Task: estimate the one-shot HSE06 on r2SCAN+rVV10 orbitals and geometries result for an isolated slab with 6 metal-atom layers built from bulk P42/nmc HfO$_2$ in the (001) orientation (indices based on a 3.6 × 3.6 × 5.2 Å unit cell, +3% in-plane biaxial strain, no adsorbates) (remark: not checked against measurements; it may have no barrier to the lower form; only metastable).
Answer: surface energy (mean of both faces, relative to the equally strained crystal) 1.00 J/m2 and energy relative to the bulk monoclinic (P21/c) phase without strain 546.4 meV per cation

Q: What does PBEsol on r2SCAN+rVV10 geometries give for a free-standing (010) film of 6 cation layers cut from polar orthorhombic (Pca21) Hf0.5Zr0.5O2 (polar axis c, Hf and Zr in alternate planes, bare) (remark: not checked against measurements; it may have no barrier to the lower form; only metastable)?
A: The surface energy (mean of both faces) is 1.80 J/m2, the energy relative to the bulk monoclinic (P21/c) phase is 553.9 meV per cation and the magnitude of the difference between its faces' vacuum levels is 0.00 eV.

Q: What does PBEsol on r2SCAN+rVV10 geometries give for an isolated slab of 5 cation layers cleaved from bulk Fm-3m fluorite CeO$_2$ parallel to (111) (NH$_3$ coverage of 3 per 51 Å² on each side) (remark: not checked against measurements)?
A: The surface energy (mean of both faces, relative to the crystal and free NH3 at 0 K) is 0.36 J/m2, the energy relative to the bulk cubic (fluorite, Fm-3m) phase and free NH3 at 0 K is 113.9 meV per cation and the energy change from the bare film (per NH3 taken up, negative if favorable) is -0.498 eV.

Q: What does LDA on r2SCAN+rVV10 geometries give for a free-standing (010) film of 2 cation layers cut from polar orthorhombic (Pca21) ZrO2 (polar axis c, bare) (remark: not checked against measurements; it may have no barrier to the lower form; only metastable)?
A: The surface energy (mean of both faces) is 1.77 J/m2 and the energy relative to the bulk monoclinic (P21/c) phase is 1519.1 meV per cation.